Computed values

With DFT-r2SCAN, we obtain for an H atom (of a hydroxyl; nearest O at 0.989 and 1.70 Å; its O has Zn at 1.99 Å (which has 5 O), Ga at 2.01 Å (5 O), Zn at 2.25 Å (4 O)) at interstitial H (charge +1; as a hydroxyl; nearest metals Ga at 2.5 Å, Zn at 2.5 Å, Zn at 2.7 Å, Ga at 2.7 Å and Ga at 2.8 Å) in amorphous InGaZnO4 (remark: such values missed their lab check, which had only other elements; a learned potential made the glass; includes a lasting rearrangement of the glass) a quadrupolar coupling C_Q(²H) of 0.216 MHz and a quadrupole asymmetry parameter η of 0.04.